Relaxed structures from a DFT study of interstitial C near the interface of SiO2 on 4H-SiC(1-100)

They can include metastable forms and reference structures, such as a clean host or a free molecule. Learned potentials proposed many of the starting structures, and made any amorphous part.

A periodic cell (C81H4O69Si112, charge -4), relaxed in r2SCAN:
266
Lattice="12.3112 0 0 0 10.0772 0 -0.1149 0.7693 25.09" pbc="T T T"
Si 4.473 5.309 0.179
C 1.429 7.22 0.224
C 4.55 7.208 0.199
H 3.001 10.06 0.182
Si 10.639 5.244 0.298
Si 1.409 5.332 0.3
C 10.627 7.142 0.307
C 7.671 7.405 0.358
C 6.019 4.585 0.992
Si 6.024 2.702 1.148
Si 2.969 2.823 1.144
C 9.069 4.555 1.067
C 12.215 4.604 1.145
Si 3 7.795 1.132
Si 12.193 7.808 1.136
Si 9.146 2.737 1.238
Si 12.236 2.721 1.159
C 2.966 4.712 1.181
Si 6.083 7.786 1.163
Si 9.177 7.928 1.191
C 2.993 9.668 1.208
C 6.107 9.68 1.222
C 12.191 9.691 1.193
C 9.191 9.792 1.238
Si 1.446 0.238 2.043
Si 4.538 0.235 2.048
C 1.465 2.136 2.04
C 4.482 2.134 2.032
Si 7.619 0.241 2.114
Si 10.707 0.266 2.125
C 7.575 2.131 2.079
C 10.712 2.148 2.095
Si 6.072 5.256 2.838
Si 9.104 5.269 2.841
Si 2.989 5.289 2.942
Si 12.218 5.252 2.924
C 6.062 7.146 2.936
C 2.994 7.175 2.925
C 9.149 7.17 2.932
C 12.224 7.151 2.913
Si 4.512 2.749 3.814
Si 1.454 2.751 3.825
Si 7.598 2.752 3.832
Si 10.69 2.766 3.845
C 1.451 4.638 3.832
C 4.538 4.636 3.792
C 7.596 4.637 3.782
C 10.662 4.648 3.796
Si 1.454 7.787 3.811
Si 4.534 7.784 3.818
Si 7.615 7.772 3.818
Si 10.692 7.774 3.822
C 1.449 9.677 3.824
C 4.538 9.673 3.825
C 7.621 9.664 3.864
C 10.698 9.665 3.864
Si 2.998 0.216 4.711
Si 6.071 0.223 4.719
Si 9.164 0.219 4.741
Si 12.23 0.227 4.734
C 2.981 2.116 4.714
C 6.056 2.117 4.702
C 9.146 2.12 4.723
C 12.224 2.125 4.725
Si 1.458 5.259 5.608
Si 4.549 5.259 5.576
Si 7.62 5.26 5.569
Si 10.692 5.266 5.58
C 7.636 7.149 5.595
C 1.471 7.152 5.599
C 4.551 7.152 5.598
C 10.716 7.153 5.604
Si 2.988 2.736 6.481
Si 6.075 2.734 6.466
Si 9.158 2.738 6.495
Si 12.227 2.74 6.495
C 3.01 4.624 6.49
C 6.084 4.62 6.46
C 9.164 4.625 6.477
C 12.225 4.627 6.495
Si 3.012 7.775 6.49
Si 6.105 7.776 6.478
Si 9.175 7.779 6.488
Si 12.253 7.776 6.501
C 3.009 9.661 6.487
C 6.093 9.663 6.488
C 9.182 9.664 6.506
C 12.247 9.664 6.505
C 4.536 2.106 7.343
C 1.444 2.103 7.378
C 7.613 2.103 7.365
C 10.699 2.116 7.409
Si 1.473 10.277 7.386
Si 4.548 10.287 7.358
Si 7.641 10.279 7.375
Si 10.713 10.296 7.398
Si 6.099 5.25 8.226
C 6.127 7.137 8.245
Si 3.033 5.251 8.274
Si 9.191 5.256 8.254
Si 12.238 5.253 8.275
C 3.043 7.14 8.276
C 9.202 7.144 8.266
C 12.258 7.139 8.286
Si 1.451 2.717 9.142
Si 4.557 2.726 9.093
Si 7.628 2.726 9.129
C 7.636 4.615 9.098
Si 1.494 7.768 9.147
Si 4.61 7.754 9.138
Si 7.659 7.775 9.136
C 4.577 9.638 9.131
C 7.665 9.654 9.149
Si 10.718 2.734 9.193
C 1.471 4.609 9.152
C 4.589 4.613 9.166
C 10.71 4.623 9.213
Si 10.725 7.773 9.175
C 1.484 9.647 9.167
C 10.742 9.66 9.184
C 3.015 2.066 9.93
C 6.073 2.085 9.97
C 9.162 2.099 10.031
Si 3.035 10.25 10.018
Si 6.121 10.275 10.004
Si 9.194 10.297 10.049
C 12.259 2.11 10.124
Si -0.027 10.282 10.102
Si 7.645 5.25 10.841
Si 1.482 5.248 10.914
C 1.52 7.139 10.94
C 4.663 7.122 10.926
C 7.685 7.147 10.928
Si 4.641 5.229 10.974
Si 10.714 5.267 11.012
C 10.718 7.159 10.985
Si 3.018 2.71 11.623
Si 6.048 2.683 11.715
Si 9.191 2.689 11.797
C 3.031 4.601 11.754
C 9.118 4.569 11.779
Si 3.118 7.711 11.776
Si -0.033 7.772 11.811
Si 6.175 7.813 11.82
C 3.086 9.578 11.803
C 6.14 9.681 11.773
C 9.232 9.7 11.84
Si -0.031 2.752 11.93
C -0.045 4.65 11.924
C 6.204 4.56 11.862
Si 9.189 7.825 11.854
C -0.005 9.631 11.908
C 4.498 2.095 12.603
C 7.588 2.112 12.632
C 1.597 2.048 12.669
C 10.717 2.086 12.728
Si 1.585 10.224 12.706
Si 4.601 10.277 12.66
Si 7.652 10.327 12.664
Si 10.772 10.284 12.793
O 8.698 4.94 13.159
O 3.288 6.942 13.24
O 12.219 7.092 13.316
Si 7.151 4.448 13.515
Si 2.999 5.349 13.453
O 6.41 7.482 13.451
O 9.01 7.55 13.486
Si 0.09 5.494 13.598
H 10.647 2.476 13.752
O 7.293 2.838 13.892
O 2.107 2.545 13.973
Si 3.755 2.781 14.131
H 4.661 9.841 14.072
O 1.571 5.271 14.199
O 1.827 9.716 14.248
O 7.642 9.7 14.187
O 4.001 4.409 14.34
Si 7.693 8.068 14.313
O 10.881 9.823 14.374
O 11.418 4.998 14.781
O 6.661 5.117 14.867
O 4.205 2.064 15.486
Si 1.874 8.972 15.685
O 2.895 7.703 15.802
O 7.726 7.729 15.893
O 0.346 8.477 15.931
Si 11.274 9.326 15.867
Si 11.387 4.587 16.344
Si 6.173 5.125 16.4
O 11.072 2.999 16.453
O 5.169 6.387 16.5
O 10.092 8.468 16.512
O 2.366 10.042 16.813
O 11.534 10.586 16.834
Si 4.244 2.801 16.924
O 5.536 3.742 16.949
Si 4.093 7.507 16.905
O 10.183 5.378 17.036
O 3.012 3.833 17.112
O 0.497 4.843 17.117
O 4.726 9.016 17.107
Si 8.634 8.236 17.179
O 7.503 5.167 17.264
Si 11.763 1.938 17.47
O 1.013 2.333 17.633
Si 1.576 3.843 17.827
O 8.011 9.579 17.835
Si 3.681 10.098 17.789
O 4.235 1.545 17.947
Si 8.886 5.44 18.005
O 8.771 7.05 18.308
O 3.42 7.091 18.311
O 11.165 2.068 18.948
O 9.048 4.254 19.1
O 3.334 9.543 19.262
O 1.82 4.204 19.374
Si 8.164 10.073 19.418
O 8.043 1.668 19.567
O 9.739 9.673 19.634
Si 3.638 7.972 19.691
O 12.135 8.242 20.065
Si 8.63 3.083 20.201
O 5.121 7.79 20.177
O 7.058 9.276 20.255
Si 11.339 2.051 20.568
O 2.398 7.51 20.624
Si 10.897 9.179 20.668
Si 1.22 4.307 20.878
O 0.503 5.759 20.991
Si 0.834 7.363 21.009
O 9.934 2.655 21.073
O 0.199 3.061 21.059
O 11.614 10.619 21.072
O 7.686 3.883 21.228
O 6.764 6.327 21.248
Si 6.465 7.995 21.304
O 10.208 8.28 21.74
O 2.434 4.114 21.962
Si 7.704 5.299 22.078
O 9.131 6.054 22.3
O 7.792 8.355 22.326
O 0.658 7.932 22.509
O 5.343 8.205 22.529
Si 9.159 7.652 22.914
O 2.902 9.053 23.182
Si 2.701 4.528 23.506
O 7.215 4.793 23.573
Si 1.365 8.832 23.636
Si 4.457 8.894 23.625
O 0.708 10.341 23.685
O 4.985 10.452 23.736
O 4.031 5.455 23.755
O 7.626 0.887 23.921
O 10.451 0.93 23.879
O 1.402 5.434 23.894
H 10.671 5.601 23.985
O 10.395 8.267 24.004
C 7.903 7.306 24.447
Si 6.141 1.081 24.602
Si 11.931 1.082 24.568
Si 9.044 1.247 24.633
O 2.812 3.285 24.586
O 5.871 2.682 24.789
O 12.17 2.705 24.773
O 9.053 2.866 24.827
Si 7.406 5.669 24.953

A periodic cell (C81H4O69Si112, charge -3, net moment 1 μB), relaxed in r2SCAN:
266
Lattice="12.3112 0 0 0 10.0772 0 -0.1149 0.7693 25.09" pbc="T T T"
Si 4.481 5.312 0.179
C 1.434 7.222 0.227
C 4.554 7.21 0.205
H 3.007 10.06 0.183
Si 10.652 5.248 0.297
Si 1.42 5.335 0.298
C 10.636 7.145 0.31
C 7.675 7.415 0.367
C 6.028 4.589 0.996
Si 6.034 2.704 1.142
Si 2.979 2.826 1.138
C 9.08 4.559 1.067
C 12.227 4.608 1.149
Si 3.003 7.797 1.132
Si 12.201 7.812 1.135
Si 9.156 2.739 1.229
Si 12.247 2.724 1.153
C 2.975 4.715 1.185
Si 6.083 7.791 1.165
Si 9.184 7.934 1.19
C 3.001 9.669 1.21
C 6.113 9.684 1.224
C 12.199 9.696 1.195
C 9.199 9.797 1.239
Si 1.455 0.241 2.04
Si 4.545 0.239 2.046
C 1.477 2.139 2.035
C 4.493 2.138 2.028
Si 7.627 0.244 2.111
Si 10.714 0.272 2.122
C 7.587 2.134 2.073
C 10.723 2.152 2.09
Si 6.076 5.257 2.839
Si 9.111 5.273 2.84
Si 2.994 5.292 2.943
Si 12.224 5.255 2.922
C 6.062 7.149 2.942
C 2.995 7.179 2.93
C 9.15 7.175 2.934
C 12.225 7.154 2.917
Si 1.464 2.752 3.817
Si 4.522 2.752 3.807
Si 7.607 2.754 3.823
Si 10.7 2.767 3.837
C 1.456 4.641 3.835
C 4.543 4.638 3.795
C 7.603 4.639 3.783
C 10.667 4.651 3.794
Si 1.454 7.789 3.812
Si 4.535 7.787 3.821
Si 7.615 7.775 3.819
Si 10.693 7.778 3.823
C 1.454 9.68 3.827
C 4.542 9.676 3.828
C 7.627 9.667 3.866
C 10.703 9.669 3.866
Si 3.002 0.221 4.71
Si 6.077 0.225 4.717
Si 9.169 0.222 4.74
Si 12.236 0.228 4.732
C 2.993 2.119 4.709
C 6.068 2.12 4.695
C 9.157 2.123 4.718
C 12.236 2.127 4.719
Si 1.46 5.263 5.607
Si 4.548 5.262 5.575
Si 7.62 5.264 5.568
Si 10.69 5.268 5.577
C 1.465 7.156 5.603
C 4.544 7.156 5.604
C 7.63 7.153 5.598
C 10.708 7.157 5.606
Si 2.997 2.736 6.475
Si 6.083 2.735 6.459
Si 9.168 2.738 6.489
Si 12.234 2.74 6.487
C 3.01 4.627 6.492
C 6.084 4.623 6.459
C 9.165 4.628 6.476
C 12.224 4.629 6.492
Si 3.005 7.777 6.494
Si 6.098 7.778 6.48
Si 9.168 7.78 6.491
Si 12.246 7.778 6.503
C 3.007 9.663 6.489
C 6.092 9.665 6.489
C 9.181 9.666 6.509
C 12.245 9.665 6.506
C 4.546 2.107 7.333
C 1.453 2.104 7.369
C 7.624 2.104 7.357
C 10.709 2.118 7.402
Si 1.471 10.278 7.386
Si 4.549 10.289 7.356
Si 7.639 10.28 7.375
Si 10.715 10.297 7.398
Si 6.094 5.25 8.228
C 6.114 7.139 8.248
Si 3.025 5.25 8.277
Si 9.181 5.256 8.255
Si 12.231 5.253 8.275
C 3.03 7.14 8.281
C 9.189 7.146 8.269
C 12.245 7.141 8.289
Si 1.455 2.716 9.135
Si 4.561 2.725 9.084
Si 7.633 2.725 9.123
C 1.462 4.608 9.149
C 7.629 4.615 9.095
Si 4.597 7.753 9.143
Si 7.649 7.774 9.14
C 4.57 9.639 9.13
Si 10.721 2.733 9.188
C 4.583 4.612 9.166
C 10.702 4.624 9.209
Si 1.483 7.768 9.152
Si 10.712 7.771 9.18
C 1.476 9.648 9.167
C 7.657 9.654 9.15
C 10.736 9.661 9.185
C 3.021 2.066 9.922
C 6.078 2.085 9.963
C 9.167 2.098 10.024
Si 3.029 10.248 10.018
Si 6.113 10.276 10.002
C -0.046 2.111 10.118
Si -0.033 10.282 10.104
Si 9.189 10.294 10.052
Si 7.633 5.248 10.841
Si 1.47 5.247 10.914
C 1.504 7.137 10.941
C 4.649 7.122 10.928
C 7.669 7.146 10.93
Si 4.632 5.23 10.975
Si 10.704 5.267 11.012
C 10.703 7.159 10.987
Si 3.014 2.706 11.62
Si 6.048 2.681 11.713
C 3.02 4.598 11.748
Si 9.19 2.688 11.794
C 9.109 4.567 11.773
Si 3.102 7.709 11.778
Si -0.048 7.769 11.817
Si 6.161 7.81 11.826
C 3.07 9.576 11.8
C 6.126 9.679 11.77
C 9.217 9.699 11.841
Si -0.033 2.752 11.931
C 6.194 4.557 11.858
C 12.255 4.649 11.921
Si 9.173 7.825 11.858
C -0.02 9.628 11.907
C 4.497 2.094 12.596
C 7.586 2.112 12.629
C 1.595 2.047 12.666
C 10.715 2.085 12.724
Si 1.574 10.22 12.712
Si 4.586 10.275 12.659
Si 7.64 10.325 12.669
Si 10.76 10.283 12.799
O 8.688 4.94 13.149
O 3.275 6.939 13.237
O 12.204 7.088 13.317
Si 7.144 4.446 13.517
Si 2.989 5.345 13.452
O 6.392 7.482 13.453
O 8.99 7.55 13.487
Si 0.076 5.49 13.603
H 10.645 2.478 13.748
O 7.291 2.835 13.886
O 2.108 2.541 13.967
Si 3.756 2.778 14.132
H 4.635 9.832 14.068
O 1.56 5.263 14.191
O 1.81 9.705 14.247
O 7.619 9.698 14.187
O 3.998 4.407 14.328
Si 7.674 8.066 14.322
O 10.866 9.816 14.372
O 11.405 4.993 14.781
O 6.652 5.115 14.862
O 4.211 2.061 15.481
Si 1.861 8.962 15.691
O 2.882 7.694 15.805
O 7.712 7.731 15.898
O 0.331 8.468 15.927
Si 11.263 9.323 15.872
Si 11.384 4.585 16.349
Si 6.169 5.123 16.402
O 11.069 2.998 16.453
O 5.162 6.383 16.494
O 10.075 8.475 16.516
O 2.356 10.037 16.811
O 11.537 10.587 16.825
Si 4.244 2.798 16.923
O 5.536 3.738 16.946
Si 4.086 7.502 16.905
O 10.184 5.38 17.042
O 3.012 3.831 17.098
O 0.498 4.844 17.11
O 4.716 9.014 17.097
Si 8.621 8.234 17.19
O 7.506 5.164 17.253
Si 11.764 1.937 17.468
O 1.014 2.334 17.628
Si 1.578 3.844 17.821
Si 3.675 10.094 17.786
O 4.227 1.541 17.942
O 7.993 9.571 17.851
Si 8.883 5.435 18.007
O 8.762 7.044 18.313
O 3.427 7.086 18.317
O 11.168 2.063 18.947
O 9.041 4.248 19.1
O 3.335 9.54 19.26
O 1.828 4.209 19.366
Si 8.175 10.067 19.43
O 8.048 1.66 19.584
O 9.754 9.67 19.616
Si 3.646 7.972 19.694
O 12.136 8.235 20.072
Si 8.639 3.078 20.207
O 5.133 7.799 20.178
O 7.096 9.26 20.296
Si 11.351 2.051 20.565
O 2.408 7.511 20.632
Si 10.904 9.183 20.663
Si 1.231 4.305 20.871
O 0.513 5.755 20.994
Si 0.843 7.359 21.01
O 9.948 2.658 21.075
O 0.214 3.056 21.054
O 11.621 10.619 21.073
O 7.702 3.879 21.242
O 6.779 6.323 21.245
Si 6.468 7.985 21.314
O 10.19 8.305 21.739
O 2.446 4.116 21.958
Si 7.719 5.298 22.078
O 9.145 6.056 22.313
O 7.774 8.328 22.387
O 0.659 7.928 22.513
O 5.337 8.185 22.535
Si 9.177 7.653 22.918
O 2.906 9.054 23.188
Si 2.713 4.529 23.499
O 7.222 4.803 23.578
Si 1.368 8.831 23.633
Si 4.46 8.891 23.624
O 0.716 10.342 23.688
O 4.995 10.446 23.736
O 4.043 5.456 23.76
O 7.634 0.885 23.924
O 10.459 0.928 23.882
O 1.415 5.435 23.896
H 10.69 5.598 23.988
O 10.412 8.265 24.006
C 7.914 7.316 24.464
Si 6.148 1.082 24.598
Si 11.94 1.086 24.565
Si 9.053 1.25 24.629
O 2.823 3.289 24.584
O 5.879 2.683 24.786
O 12.179 2.709 24.77
O 9.063 2.87 24.82
Si 7.414 5.673 24.955

A periodic cell (C81H4O69Si112, charge -2), relaxed in r2SCAN:
266
Lattice="12.3112 0 0 0 10.0772 0 -0.1149 0.7693 25.09" pbc="T T T"
Si 7.589 5.204 0.198
Si 4.533 5.297 0.23
H 3.07 9.998 0.188
Si 10.705 5.165 0.338
Si 1.471 5.305 0.317
C 7.553 7.079 0.273
C 10.637 7.057 0.335
C 1.468 7.182 0.251
C 4.594 7.154 0.299
Si 6.095 2.674 1.144
Si 3.021 2.785 1.138
C 6.065 4.549 1.072
C 9.134 4.553 1.148
Si 3.049 7.756 1.14
Si 9.092 7.781 1.149
Si 12.232 7.762 1.133
Si 9.185 2.715 1.241
Si 12.285 2.662 1.162
C 12.273 4.552 1.163
C 3.012 4.666 1.207
Si 6.102 7.763 1.208
C 3.04 9.63 1.223
C 12.229 9.641 1.194
C 6.161 9.653 1.219
C 9.195 9.682 1.186
Si 1.491 0.193 2.041
Si 4.589 0.203 2.04
C 1.514 2.09 2.043
C 4.541 2.099 2.025
Si 7.66 0.193 2.103
Si 10.719 0.192 2.094
C 7.638 2.088 2.085
C 10.745 2.087 2.089
Si 6.087 5.215 2.895
Si 9.154 5.226 2.913
Si 12.255 5.207 2.938
C 9.156 7.116 2.936
C 12.24 7.108 2.922
Si 3.02 5.254 2.958
C 3.013 7.138 2.955
C 6.087 7.107 2.982
Si 1.493 2.711 3.82
Si 4.553 2.709 3.804
Si 7.641 2.711 3.832
Si 10.73 2.711 3.838
C 4.558 4.595 3.828
C 7.628 4.596 3.821
C 10.706 4.597 3.824
Si 1.472 7.747 3.817
Si 4.554 7.749 3.833
Si 7.633 7.736 3.832
Si 10.703 7.734 3.811
C 1.476 9.637 3.833
C 4.57 9.64 3.837
C 1.482 4.599 3.852
C 7.657 9.625 3.87
C 10.719 9.624 3.86
Si 3.023 0.185 4.707
Si 6.108 0.187 4.712
Si 9.189 0.184 4.739
Si 12.259 0.187 4.723
C 3.022 2.081 4.714
C 6.098 2.082 4.703
C 9.19 2.083 4.732
C 12.265 2.084 4.726
Si 1.478 5.23 5.617
Si 4.562 5.229 5.593
Si 7.64 5.231 5.591
Si 10.714 5.232 5.592
C 1.475 7.125 5.619
C 4.559 7.124 5.621
C 7.648 7.121 5.621
C 10.717 7.122 5.608
Si 3.02 2.708 6.476
Si 6.106 2.706 6.46
Si 9.192 2.709 6.495
Si 12.257 2.711 6.488
C 3.026 4.597 6.509
C 6.099 4.594 6.479
C 9.186 4.598 6.495
C 12.244 4.6 6.51
Si 3.023 7.744 6.497
Si 6.108 7.746 6.486
Si 9.187 7.747 6.497
Si 12.249 7.746 6.501
C 3.02 9.634 6.497
C 6.112 9.634 6.497
C 9.196 9.635 6.52
C 12.258 9.634 6.509
C 4.569 2.08 7.338
C 1.475 2.083 7.372
C 7.646 2.082 7.365
C 10.732 2.091 7.411
Si 1.483 10.266 7.381
Si 4.567 10.261 7.359
Si 7.653 10.266 7.376
Si 10.731 10.269 7.402
Si 6.103 5.227 8.239
Si 3.032 5.224 8.287
Si 9.191 5.23 8.267
Si 12.241 5.23 8.286
C 3.033 7.119 8.29
C 6.125 7.118 8.263
C 9.194 7.124 8.283
C 12.25 7.122 8.298
Si 1.469 2.701 9.133
Si 4.575 2.707 9.083
Si 7.647 2.709 9.124
C 7.638 4.597 9.109
Si 4.601 7.735 9.148
C 4.577 9.618 9.134
Si 10.734 2.717 9.191
C 1.468 4.591 9.162
C 4.59 4.596 9.179
C 10.71 4.608 9.224
Si 1.489 7.746 9.162
Si 7.657 7.75 9.158
Si 10.713 7.752 9.191
C 1.48 9.633 9.17
C 7.664 9.636 9.159
C 10.74 9.641 9.191
C 3.035 2.049 9.922
C 6.093 2.072 9.968
C 9.179 2.081 10.033
Si 3.042 10.23 10.014
Si 6.112 10.265 10.001
C -0.032 2.102 10.123
Si -0.04 10.275 10.095
Si 9.201 10.276 10.056
Si 7.634 5.238 10.849
Si 1.467 5.24 10.922
C 1.5 7.13 10.945
C 4.649 7.116 10.939
C 7.668 7.136 10.949
Si 4.634 5.222 10.984
Si 10.706 5.261 11.024
C 10.7 7.155 11.006
Si 3.022 2.704 11.614
Si 6.054 2.678 11.716
Si 9.195 2.688 11.799
C 3.019 4.59 11.751
C 9.11 4.564 11.781
Si 3.095 7.7 11.779
Si -0.043 7.77 11.821
Si 6.16 7.802 11.838
C 3.059 9.571 11.804
C 6.124 9.676 11.774
Si -0.03 2.76 11.934
C 6.195 4.551 11.868
C 12.253 4.655 11.94
Si 9.165 7.819 11.879
C -0.03 9.632 11.9
C 9.211 9.697 11.854
C 4.502 2.091 12.592
C 7.59 2.115 12.64
C 1.6 2.059 12.656
C 10.72 2.094 12.727
Si 1.56 10.233 12.698
Si 4.578 10.278 12.659
Si 7.636 10.326 12.683
Si 10.754 10.299 12.805
O 8.691 4.939 13.157
O 3.271 6.925 13.232
O 12.23 7.112 13.327
Si 7.147 4.446 13.526
Si 2.98 5.335 13.454
O 6.374 7.493 13.47
O 8.971 7.559 13.513
Si 0.074 5.513 13.62
H 10.65 2.485 13.751
O 7.296 2.834 13.895
O 2.114 2.533 13.958
Si 3.76 2.778 14.124
H 4.613 9.825 14.065
O 1.556 5.252 14.204
O 7.601 9.713 14.2
O 1.734 9.768 14.242
O 4.001 4.406 14.325
Si 7.653 8.081 14.34
O 10.843 9.854 14.385
O 11.379 5.099 14.81
O 6.664 5.126 14.872
O 4.217 2.073 15.478
O 2.835 7.762 15.683
Si 1.801 9.017 15.669
O 7.671 7.785 15.928
Si 11.222 9.396 15.9
O 0.281 8.527 15.957
O 11.076 3.057 16.395
Si 11.355 4.655 16.365
Si 6.131 5.165 16.393
O 5.093 6.407 16.44
O 10.018 8.57 16.548
Si 4.013 7.539 16.793
O 2.317 10.083 16.788
O 11.502 0.581 16.862
Si 4.223 2.834 16.908
O 5.511 3.779 16.949
O 4.67 9.037 17.026
O 2.979 3.856 17.061
O 0.468 4.905 17.136
O 10.137 5.392 17.102
Si 8.568 8.313 17.215
O 7.44 5.262 17.286
Si 11.733 2.029 17.463
O 0.984 2.399 17.681
Si 3.655 10.137 17.728
Si 1.567 3.911 17.83
O 4.214 1.574 17.925
O 7.921 9.653 17.889
Si 8.821 5.505 18.041
O 3.224 7.142 18.151
O 8.725 7.123 18.338
O 11.085 2.267 18.914
O 8.914 4.347 19.178
O 3.343 9.57 19.208
O 1.879 4.316 19.355
Si 8.208 10.165 19.443
Si 3.556 7.976 19.521
O 9.812 9.811 19.488
O 5.13 7.671 19.732
O 8.018 1.738 19.754
O 12.095 8.288 20.143
Si 8.61 3.211 20.342
O 7.249 9.209 20.356
Si 11.361 2.231 20.52
O 2.422 7.548 20.569
Si 10.958 9.393 20.57
O 11.713 0.71 20.943
Si 1.295 4.404 20.87
Si 6.218 8.026 20.918
O 0.236 3.193 21.018
O 0.542 5.837 21.008
Si 0.875 7.431 21.042
O 9.969 2.784 21.119
O 6.882 6.561 21.234
O 7.791 4.099 21.447
O 10.048 8.821 21.729
O 2.505 4.18 21.947
O 5.207 8.522 22.036
Si 7.806 5.589 22.16
O 9.258 6.365 22.22
O 0.754 8.012 22.528
Si 9.346 7.898 22.815
O 7.824 8.435 23.032
O 3.148 8.878 23.325
Si 2.771 4.531 23.515
Si 4.937 8.794 23.649
O 7.412 5.412 23.73
Si 1.6 8.816 23.666
O 0.867 10.32 23.722
O 5.02 10.491 23.706
O 4.11 5.437 23.796
O 10.539 0.876 23.883
O 7.708 0.951 23.874
O 1.462 5.424 23.905
H 10.652 5.503 24.022
O 10.411 8.152 24.018
C 6.828 8.305 24.07
Si 6.206 1.048 24.568
Si 12.034 1.033 24.561
Si 9.118 1.236 24.612
O 2.861 3.271 24.578
O -0.075 2.661 24.776
O 5.981 2.678 24.782
O 9.145 2.859 24.827
